Compound  Symmetry  System  Functional  Remark  Result
cubic perovskite KNbO3  -  +2.25% biaxial strain in the (001) plane  HSE06@PBE  doubtful: a single step from semilocal orbitals may not be sound here  calculated minimum direct band gap 3.942 eV
tetragonal Sr3HfMn2O9  #99  -  DFT (PBEsol)  -  E_f -2.71 eV atom⁻¹
TaNbO5  Pm  +2% uniaxial strain along [001], other dimensions held  DFT (PBEsol)  -  calculated minimum direct band gap 2.443 eV
NaBrF  I4/mmm  -  DFT (PBE)  -  calculated band gap 0.91 eV
rhombohedral ordered AlAs0.5Sb0.5  #160  -1% biaxial strain in the (11-20) plane  CHGNet 0.3.0 (machine-learned potential)  without LO-TO splitting  maximum zone-center phonon frequency (no LO-TO splitting) 272 cm-1
orthorhombic Ag3Sb  #25  +2% biaxial strain in the (100) plane  DFT (PBE)  -  density of states within about 0.2 eV of the Fermi energy 0.321 states/eV per atom; average of the two in-plane principal stresses (tension taken as positive) 1.878 GPa
monoclinic PdPtNi2O4  #12  -  rSCAN  doubtful: it includes the strain energy of another functional's geometry  E_f -0.85 eV atom⁻¹
LaNi3  R-3m  at 12 GPa  DFT (PBEsol)  doubtful  density of states within about 0.4 eV of the Fermi energy 0.738 states/eV per atom
rhombohedral CoPd  #166  +0.75% uniaxial strain along [0001]  PET-OMat-S (machine-learned potential)  -  V/N 13.4 Å^3/atom
tetragonal Hg2PbP2  #115  -  DFT-LDA  -  K0 80 GPa
trigonal IrRhCo8  #156  +0.75% biaxial strain in the (0001) plane  DFT (PBE)  -  net magnetization 1.42 Bohr magnetons per atom
zincblende MgSe  -  -  PET-OMat-S (machine-learned potential)  -  V/N 27.0 Å^3/atom